First-principles data

Calculations on an isolated pair of neutral F and I atoms (lowest electronic state found, spin-unrestricted) with scalar-relativistic r²SCAN yield an expectation value of the total spin-squared operator S² at r = 0.2 Å of 2.00, an expectation value of the total spin-squared operator S² at r = 0.25 Å of 2.00, an expectation value of the total spin-squared operator S² at r = 0.3 Å of 0.00, an expectation value of the total spin-squared operator S² at r = 0.35 Å of 0.00, an expectation value of the total spin-squared operator S² at r = 0.4 Å of 0.00 and an expectation value of the total spin-squared operator S² at r = 0.45 Å of 0.00.
With scalar-relativistic r²SCAN, we obtain for an isolated pair of neutral Ta and Au atoms (lowest electronic state found, spin-unrestricted) an expectation value of the total spin-squared operator S² at r = 0.45 Å of 2.03, an expectation value of the total spin-squared operator S² at r = 0.5 Å of 2.00, an expectation value of the total spin-squared operator S² at r = 0.6 Å of 2.01, an expectation value of the total spin-squared operator S² at r = 0.7 Å of 2.01, an expectation value of the total spin-squared operator S² at r = 0.8 Å of 6.01 and an expectation value of the total spin-squared operator S² at r = 0.9 Å of 6.01.
Calculations on an isolated neutral Mg–Nb atom pair (lowest electronic state found, spin-unrestricted) with scalar-relativistic r²SCAN yield an expectation value of the total spin-squared operator S² at r = 1.8 Å of 9.03, an expectation value of the total spin-squared operator S² at r = 2 Å of 9.06, an expectation value of the total spin-squared operator S² at r = 2.2 Å of 9.07, an expectation value of the total spin-squared operator S² at r = 2.4 Å of 9.07 and an expectation value of the total spin-squared operator S² at r = 2.6 Å of 9.04.
Calculations on an isolated neutral P–K atom pair (lowest electronic state found, spin-unrestricted) with scalar-relativistic r²SCAN yield an expectation value of the total spin-squared operator S² at r = 1.6 Å of 0.00, an expectation value of the total spin-squared operator S² at r = 1.8 Å of 0.00, an expectation value of the total spin-squared operator S² at r = 2 Å of 0.00, an expectation value of the total spin-squared operator S² at r = 2.2 Å of 2.01, an expectation value of the total spin-squared operator S² at r = 2.4 Å of 2.01 and an expectation value of the total spin-squared operator S² at r = 2.6 Å of 2.01.
With scalar-relativistic r²SCAN, we obtain for an isolated neutral P–Sn atom pair (lowest electronic state found, spin-unrestricted) an expectation value of the total spin-squared operator S² at r = 1.2 Å of 0.76, an expectation value of the total spin-squared operator S² at r = 1.3 Å of 0.76, an expectation value of the total spin-squared operator S² at r = 1.4 Å of 0.76, an expectation value of the total spin-squared operator S² at r = 1.5 Å of 0.76, an expectation value of the total spin-squared operator S² at r = 1.6 Å of 0.76 and an expectation value of the total spin-squared operator S² at r = 1.8 Å of 0.76.
Calculations on an isolated neutral S–Xe atom pair (lowest electronic state found, spin-unrestricted) with scalar-relativistic r²SCAN yield an expectation value of the total spin-squared operator S² at r = 0.6 Å of 2.01, an expectation value of the total spin-squared operator S² at r = 0.7 Å of 6.01, an expectation value of the total spin-squared operator S² at r = 0.8 Å of 6.01, an expectation value of the total spin-squared operator S² at r = 0.9 Å of 6.01, an expectation value of the total spin-squared operator S² at r = 1 Å of 0.00 and an expectation value of the total spin-squared operator S² at r = 1.1 Å of 0.00.
With scalar-relativistic r²SCAN, we obtain for an isolated neutral Li–Bi atom pair (lowest electronic state found, spin-unrestricted) an expectation value of the total spin-squared operator S² at r = 0.4 Å of 0.00, an expectation value of the total spin-squared operator S² at r = 0.45 Å of 0.00, an expectation value of the total spin-squared operator S² at r = 0.5 Å of 0.00, an expectation value of the total spin-squared operator S² at r = 0.6 Å of 0.00, an expectation value of the total spin-squared operator S² at r = 0.7 Å of 0.00 and an expectation value of the total spin-squared operator S² at r = 0.8 Å of 0.00.
With scalar-relativistic r²SCAN, we obtain for an isolated neutral Mg–Ta atom pair (lowest electronic state found, spin-unrestricted) an expectation value of the total spin-squared operator S² at r = 0.6 Å of 3.76, an expectation value of the total spin-squared operator S² at r = 0.7 Å of 0.78, an expectation value of the total spin-squared operator S² at r = 0.8 Å of 0.77, an expectation value of the total spin-squared operator S² at r = 0.9 Å of 0.78, an expectation value of the total spin-squared operator S² at r = 1 Å of 3.79 and an expectation value of the total spin-squared operator S² at r = 1.1 Å of 8.77.
With scalar-relativistic r²SCAN, we obtain for an isolated neutral Cr–Kr atom pair (lowest electronic state found, spin-unrestricted) an expectation value of the total spin-squared operator S² at r = 0.25 Å of 2.01, an expectation value of the total spin-squared operator S² at r = 0.3 Å of 2.01, an expectation value of the total spin-squared operator S² at r = 0.35 Å of 0.56, an expectation value of the total spin-squared operator S² at r = 0.4 Å of 2.01, an expectation value of the total spin-squared operator S² at r = 0.45 Å of 2.01 and an expectation value of the total spin-squared operator S² at r = 0.5 Å of 2.04.
Calculations on an isolated pair of neutral C and Ga atoms (lowest electronic state found, spin-unrestricted) with scalar-relativistic r²SCAN yield an expectation value of the total spin-squared operator S² at r = 0.9 Å of 0.76, an expectation value of the total spin-squared operator S² at r = 1 Å of 0.75, an expectation value of the total spin-squared operator S² at r = 1.1 Å of 0.76, an expectation value of the total spin-squared operator S² at r = 1.2 Å of 0.76, an expectation value of the total spin-squared operator S² at r = 1.3 Å of 0.82 and an expectation value of the total spin-squared operator S² at r = 1.4 Å of 0.91.
Calculations on an isolated Ca⁰–Ca⁰ atom pair (lowest electronic state found, spin-unrestricted) with scalar-relativistic r²SCAN yield an expectation value of the total spin-squared operator S² at r = 1.8 Å of 2.02, an expectation value of the total spin-squared operator S² at r = 2 Å of 2.05, an expectation value of the total spin-squared operator S² at r = 2.2 Å of 2.09, an expectation value of the total spin-squared operator S² at r = 2.4 Å of 2.13, an expectation value of the total spin-squared operator S² at r = 2.6 Å of 2.15 and an expectation value of the total spin-squared operator S² at r = 2.8 Å of 1.15.
With scalar-relativistic r²SCAN, we obtain for an isolated pair of neutral B and W atoms (lowest electronic state found, spin-unrestricted) an expectation value of the total spin-squared operator S² at r = 0.45 Å of 0.75, an expectation value of the total spin-squared operator S² at r = 0.5 Å of 0.75, an expectation value of the total spin-squared operator S² at r = 0.6 Å of 0.75, an expectation value of the total spin-squared operator S² at r = 0.7 Å of 0.75, an expectation value of the total spin-squared operator S² at r = 0.8 Å of 3.76 and an expectation value of the total spin-squared operator S² at r = 0.9 Å of 3.77.
With scalar-relativistic r²SCAN, we obtain for an isolated neutral Li–Nb atom pair (lowest electronic state found, spin-unrestricted) an expectation value of the total spin-squared operator S² at r = 0.8 Å of 0.00, an expectation value of the total spin-squared operator S² at r = 0.9 Å of 0.00, an expectation value of the total spin-squared operator S² at r = 1 Å of 0.00, an expectation value of the total spin-squared operator S² at r = 1.1 Å of 0.00, an expectation value of the total spin-squared operator S² at r = 1.2 Å of 0.00 and an expectation value of the total spin-squared operator S² at r = 1.3 Å of 2.01.
With scalar-relativistic r²SCAN, we obtain for an isolated neutral Ni–Ga atom pair (lowest electronic state found, spin-unrestricted) an expectation value of the total spin-squared operator S² at r = 0.25 Å of 0.78, an expectation value of the total spin-squared operator S² at r = 0.3 Å of 3.75, an expectation value of the total spin-squared operator S² at r = 0.35 Å of 0.75, an expectation value of the total spin-squared operator S² at r = 0.4 Å of 0.76, an expectation value of the total spin-squared operator S² at r = 0.45 Å of 0.76 and an expectation value of the total spin-squared operator S² at r = 0.5 Å of 0.76.
Calculations on an isolated neutral I–Hf atom pair (lowest electronic state found, spin-unrestricted) with scalar-relativistic r²SCAN yield an expectation value of the total spin-squared operator S² at r = 0.4 Å of 1.76, an expectation value of the total spin-squared operator S² at r = 0.45 Å of 1.75, an expectation value of the total spin-squared operator S² at r = 0.5 Å of 0.78, an expectation value of the total spin-squared operator S² at r = 0.6 Å of 0.75, an expectation value of the total spin-squared operator S² at r = 0.7 Å of 0.75 and an expectation value of the total spin-squared operator S² at r = 0.8 Å of 0.75.
With scalar-relativistic r²SCAN, we obtain for an isolated neutral Cl–Y atom pair (lowest electronic state found, spin-unrestricted) an expectation value of the total spin-squared operator S² at r = 1.8 Å of 0.00, an expectation value of the total spin-squared operator S² at r = 2 Å of 0.00 and an expectation value of the total spin-squared operator S² at r = 2.2 Å of 0.00.
Calculations on an isolated pair of neutral V and Mn atoms (lowest electronic state found, spin-unrestricted) with scalar-relativistic r²SCAN yield an expectation value of the total spin-squared operator S² at r = 1.1 Å of 0.00, an expectation value of the total spin-squared operator S² at r = 1.2 Å of 0.12, an expectation value of the total spin-squared operator S² at r = 1.3 Å of 0.16, an expectation value of the total spin-squared operator S² at r = 1.4 Å of 0.17, an expectation value of the total spin-squared operator S² at r = 1.5 Å of 0.79 and an expectation value of the total spin-squared operator S² at r = 1.6 Å of 1.58.
Calculations on an isolated neutral Li–K atom pair (lowest electronic state found, spin-unrestricted) with scalar-relativistic r²SCAN yield an expectation value of the total spin-squared operator S² at r = 0.25 Å of 2.00, an expectation value of the total spin-squared operator S² at r = 0.3 Å of 2.00, an expectation value of the total spin-squared operator S² at r = 0.35 Å of 2.00, an expectation value of the total spin-squared operator S² at r = 0.4 Å of 2.00, an expectation value of the total spin-squared operator S² at r = 0.45 Å of 2.00 and an expectation value of the total spin-squared operator S² at r = 0.5 Å of 2.00.
With scalar-relativistic r²SCAN, we obtain for an isolated neutral Y–Hf atom pair (lowest electronic state found, spin-unrestricted) an expectation value of the total spin-squared operator S² at r = 0.35 Å of 3.76, an expectation value of the total spin-squared operator S² at r = 0.4 Å of 0.76, an expectation value of the total spin-squared operator S² at r = 0.45 Å of 0.76, an expectation value of the total spin-squared operator S² at r = 0.5 Å of 0.79, an expectation value of the total spin-squared operator S² at r = 0.6 Å of 0.76 and an expectation value of the total spin-squared operator S² at r = 0.7 Å of 0.76.
Calculations on an isolated pair of neutral Mo and In atoms (lowest electronic state found, spin-unrestricted) with scalar-relativistic r²SCAN yield an expectation value of the total spin-squared operator S² at r = 2.4 Å of 9.16 and an expectation value of the total spin-squared operator S² at r = 2.6 Å of 8.88.
Calculations on an isolated neutral Mo–Ru atom pair (lowest electronic state found, spin-unrestricted) with scalar-relativistic r²SCAN yield an expectation value of the total spin-squared operator S² at r = 0.7 Å of 6.00, an expectation value of the total spin-squared operator S² at r = 0.8 Å of 2.03, an expectation value of the total spin-squared operator S² at r = 0.9 Å of 2.03, an expectation value of the total spin-squared operator S² at r = 1 Å of 2.03, an expectation value of the total spin-squared operator S² at r = 1.1 Å of 1.03 and an expectation value of the total spin-squared operator S² at r = 1.2 Å of 2.01.
Calculations on an isolated neutral Be–Sb atom pair (lowest electronic state found, spin-unrestricted) with scalar-relativistic r²SCAN yield an expectation value of the total spin-squared operator S² at r = 0.9 Å of 0.76, an expectation value of the total spin-squared operator S² at r = 1 Å of 0.76, an expectation value of the total spin-squared operator S² at r = 1.1 Å of 0.77, an expectation value of the total spin-squared operator S² at r = 1.2 Å of 0.77, an expectation value of the total spin-squared operator S² at r = 1.3 Å of 0.77 and an expectation value of the total spin-squared operator S² at r = 1.4 Å of 0.77.
Calculations on an isolated neutral Mn–Y atom pair (lowest electronic state found, spin-unrestricted) with scalar-relativistic r²SCAN yield an expectation value of the total spin-squared operator S² at r = 1.2 Å of 0.00, an expectation value of the total spin-squared operator S² at r = 1.3 Å of 0.00, an expectation value of the total spin-squared operator S² at r = 1.4 Å of 0.00, an expectation value of the total spin-squared operator S² at r = 1.5 Å of 2.01, an expectation value of the total spin-squared operator S² at r = 1.6 Å of 2.03 and an expectation value of the total spin-squared operator S² at r = 1.8 Å of 2.60.
With scalar-relativistic r²SCAN, we obtain for an isolated neutral V–Y atom pair (lowest electronic state found, spin-unrestricted) an expectation value of the total spin-squared operator S² at r = 2 Å of 2.21 and an expectation value of the total spin-squared operator S² at r = 2.2 Å of 6.55.